compound & space group & theory & remark & ΔE$_f$ [eV/atom] & lab value \\
\hline
Li$_2$CdTl & #216 & MACE-MPA-0 (machine-learned potential) & - & -0.23 & - \\
K$_2$IrO$_4$ & #12 & DFT (r2SCAN) & - & -1.28 & - \\
Zr$_4$N$_3$O & #65 & DFT-PBEsol & - & -2.11 & - \\
MgAl2O4 & Cmcm & DFT (LDA) & doubtful: it includes the strain energy of another functional's geometry & -3.34 & MgAl2O4 (spinel, Fd-3m): formation enthalpy -2300.3 kJ/mol (298 K) \\
W$_5$Ag$_2$ & #12 & r²SCAN+SOC & doubtful: it includes the strain energy of another functional's geometry & 0.37 & - \\
GdInO$_3$ & #62 & DFT-PBEsol & - & -2.56 & - \\
Co$_2$Pt$_3$Cu & #123 & DFT (r2SCAN) & doubtful: it includes the strain energy of another functional's geometry & -0.16 & - \\
PtPdNi2Si4 & Pm & LAK & doubtful: it includes the strain energy of another functional's geometry & -0.38 & - \\